According to r²SCAN, CaPd2Si2 (space group P4/nmm) has an elastic stiffness constant C11 of 169 GPa, an elastic stiffness constant C12 of 62.2 GPa, an elastic stiffness constant C13 of 102 GPa, an elastic stiffness constant C33 of 164 GPa, an elastic stiffness constant C44 of 47.3 GPa and an elastic stiffness constant C66 of 28.9 GPa. At the r²SCAN level, CaY (space group P-3m1) shows an unscreened Drude plasma energy of 1.94 eV, a smallest principal Drude plasma energy ħω_p of 1.81 eV, a lowest plasmon energy of 10.32 eV, a plasmonic figure of merit −ε′/ε″ at 633 nm of 0.38, a solar absorptance α_s (opaque) of 43 % and a visible light transmittance of a 10 nm film of 33 %. According to r²SCAN, Cs2LiAsO4 (space group Cmc2_1) has an electron effective mass along b of 0.40 m_e, an electron effective mass along c of 0.47 m_e and an electron effective mass along a of 0.49 m_e. According to r2SCAN+rVV10, Ta3TeI4Br3 (space group P3m1) has a splitting of the top two valence bands of 0.00 eV. According to r²SCAN, Ir3InB2 (space group Pmma) has an Ir 5d partial density of states at the Fermi level per eV per Ir atom of 0.42, an In 5s partial density of states at the Fermi level per eV per In atom of 0.022, an In 5p partial density of states at the Fermi level per eV per In atom of 0.11 and a B 2p partial density of states at the Fermi level per eV per B atom of 0.087. According to r²SCAN, Ta2NbMo8 (space group C2/m) has an elastic stiffness constant C44 of 88.5 GPa, an elastic stiffness constant C55 of 97.1 GPa, an elastic stiffness constant C66 of 91.2 GPa, an elastic stiffness constant C15 of -18.0 GPa, an elastic stiffness constant C25 of -1.5 GPa and an elastic stiffness constant C35 of 21.4 GPa. According to r²SCAN, Sc2BC2 (space group I4/mmm) has an ε_1 at 633 nm of 4.1 and an ε_2 at 633 nm of 9.2. According to r²SCAN, Y4PtPSe2 (space group P2/m) (remark: metallic, and in good metals electrons carry most of the heat) has a K/μ of 1.97, a longitudinal acoustic velocity of 4.52 km/s, a transverse elastic wave velocity v_t of 2.49 km/s, an average speed of sound of 2.77 km/s, a Debye temperature (Θ_D) of 286 K and a glass limit of κ_lat of 0.63 W/(m K).